Computed values

In(101) deposited on Hf₂N₂S(01-11) by r2SCAN+rVV10 => shortest interfacial contact distance 2.30 Å, dipole potential step across the interface -0.0869 eV
Sc₃P (space group Cmcm) by PBEsol => formation energy per atom -0.9 eV per atom
P63/mmc Ru(10-10) on Fm-3m NaCl(100) by r2SCAN+rVV10 => shortest interfacial contact distance 2.61 Å, dipole potential step across the interface 1.72 eV
Ti₆O(0001)/SiO₂(101) [I-42d] by r2SCAN+rVV10 with HSE06 band edges (remark: this method failed a lab check: a barrier's change between two metals on one substrate) => Schottky barrier height for electrons 2.49 eV, Schottky barrier height for holes 5.34 eV
P42/mnm NiF2(101) on Pmn21 Te2SO7(110), fit 2 by r2SCAN+rVV10 with HSE06 band edges => VBO (NiF₂ relative to Te₂SO₇) -0.0211 eV, CBO (NiF₂ relative to Te₂SO₇) 1.14 eV
Mo(100)/hexagonal GaN(10-10) by r2SCAN+rVV10 with HSE06 band edges (remark: this method failed a lab check: a barrier's change between two metals on one substrate) => Schottky barrier height for electrons 1.16 eV, Schottky barrier height for holes 2.04 eV
CdO (space group Fm-3m) by r2SCAN+rVV10 => magnetic moment 0.0 μB per atom
ReW₄ (space group I4/mmm) by PBEsol => compression modulus 336 GPa
monolayer GaTe on ZrSiSe by r2SCAN+rVV10 with HSE06 band edges (remark: this method failed a lab check: a barrier's change between two contacts, against spectra) => Schottky barrier height for electrons 1.34 eV, Schottky barrier height for holes 0.779 eV
β-(Al₀.₁₂₅Ga₀.₈₇₅)₂O₃/β-(Al₀.₇₅In₀.₂₅)₂O₃ on β-Al₀.₇₅Ga₁.₂₅O₃(010) by a dielectric-dependent hybrid + SOC => CBO (β-(Al0.75In0.25)2O3 relative to β-(Al0.125Ga0.875)2O3) 0.510 eV, calculated energy gap of β-(Al0.125Ga0.875)2O3 5.42 eV, calculated energy gap of β-(Al0.75In0.25)2O3 6.18 eV
MgCN₂(11-20) on top of rhombohedral GeTe(11-20) by r2SCAN+rVV10 with HSE06 band edges => VBO (MgCN₂ relative to GeTe) -2.41 eV, CBO (MgCN₂ relative to GeTe) 1.92 eV
CdBr₂(0001) [4H polytype] on top of MnTe(0001), fit 2 by r2SCAN+rVV10 with HSE06 band edges => VBO (CdBr₂ relative to MnTe) -2.37 eV, CBO (CdBr₂ relative to MnTe) 0.448 eV
Im-3m Li(110) on P6/mmm SrAg5(0001), fit 2 by r2SCAN+rVV10 => ideal work of separation 1.69 J/m2, shortest interfacial contact distance 2.52 Å, work function of Li minus that of SrAg₅ -0.913 eV
NH₄Li₃CaLu₃BeF₁₇ (space group R3) by HSE06 => calculated Eg 8.9 eV
Sn₂CdTi₂Hf₇ (space group P4/mmm) by r2SCAN => ρ 11.37 g/cm³, atomisation energy per atom 5.31 eV per atom, total DOS at the Fermi energy 0.724 per eV per atom
BeSrSiO₄ (space group P4₁22) by r2SCAN => formation energy per atom -3.0 eV per atom
ZrAl₃(001) deposited on BaSnO₃(110), fit 2 by r2SCAN+rVV10 (remark: this method failed a lab check: work of separation) => ideal work of separation 2.63 J/m2
Ti6SnC3 (space group P63/mmc) by r2SCAN => calculated Eg 0.0 eV
trigonal La₂O₃(0001) deposited on TlErS₂(0001) by r2SCAN+rVV10 => ideal work of separation 0.274 J/m2, shortest interfacial contact distance 3.31 Å, dipole potential step across the interface -0.0994 eV
La₂TiO₅(001) deposited on CuGaSe₂(110) by r2SCAN+rVV10 => ideal work of separation 1.17 J/m2, shortest interfacial contact distance 1.83 Å, dipole potential step across the interface -2.03 eV
MgCl₂(0001) deposited on ZnTe(100), fit 2 by r2SCAN+rVV10 => ideal work of separation 0.178 J/m2, shortest interfacial contact distance 3.31 Å, dipole potential step across the interface -0.215 eV
Fm-3m KF(100) on I4/mmm BaO2(001), fit 2 by r2SCAN+rVV10 with HSE06 band edges => VBO (KF relative to BaO₂) -3.02 eV, CBO (KF relative to BaO₂) 1.53 eV
CoAl(110) on Al-ended V2AlC(0001) (211 MAX structure) by r2SCAN+rVV10 => ideal work of separation 3.65 J/m2, work of adhesion (limited to the metal's work of cohesion) 3.65 J/m2, Young contact angle θY 68.6 °, metal–substrate distance 2.14 Å
LaZn₅(10-10)/CdCl₂(0001) by r2SCAN+rVV10 with HSE06 band edges (remark: this method failed a lab check: a barrier's change between two metals on one substrate) => Schottky barrier height for electrons 0.792 eV, Schottky barrier height for holes 4.07 eV
La₀.₅Bi₀.₅Al₀.₂₅Sc₀.₇₅O₃/NaSbO₃ on SrTiO₃(001) by a dielectric-dependent hybrid + SOC => VBO (La₀.₅Bi₀.₅Al₀.₂₅Sc₀.₇₅O₃ relative to NaSbO₃) 1.58 eV, calculated energy gap of La₀.₅Bi₀.₅Al₀.₂₅Sc₀.₇₅O₃ 3.63 eV, calculated energy gap of NaSbO₃ 3.31 eV
NiDyGe₂ (space group Immm) by r2SCAN => shear modulus of elasticity 66 GPa, E 165 GPa
In₀.₁₈₇₅Ga₀.₈₁₂₅As₀.₂₅Sb₀.₇₅/AlAsSb (Sb content 50%) on GaSb(001) by HSE06 + SOC => CBO (AlAs₀.₅Sb₀.₅ relative to In₀.₁₈₇₅Ga₀.₈₁₂₅As₀.₂₅Sb₀.₇₅) 0.475 eV, VBO (In₀.₁₈₇₅Ga₀.₈₁₂₅As₀.₂₅Sb₀.₇₅ relative to AlAs₀.₅Sb₀.₅) 0.532 eV, calculated energy gap of In₀.₁₈₇₅Ga₀.₈₁₂₅As₀.₂₅Sb₀.₇₅ 0.313 eV, calculated energy gap of AlAs₀.₅Sb₀.₅ 1.32 eV
MgZnBe6O8 (space group I-4m2) by r2SCAN => magnetic moment 0.0 μB per atom
Hf₂CdCaO₆ (space group Pmc2₁) by HSE06 => calculated Eg 4.8 eV
Pt(100) deposited on PtO₂(110) by r2SCAN+rVV10 (remark: this method failed a lab check: work of separation) => ideal work of separation 2.61 J/m2
Al(111) deposited on Rb₂S(111) by r2SCAN+rVV10 => shortest interfacial contact distance 2.45 Å, dipole potential step across the interface 3.70 eV
La₂O₂Te(101) deposited on CaGeN₂(110) by r2SCAN+rVV10 => ideal work of separation 1.05 J/m2, shortest interfacial contact distance 2.23 Å, dipole potential step across the interface -0.882 eV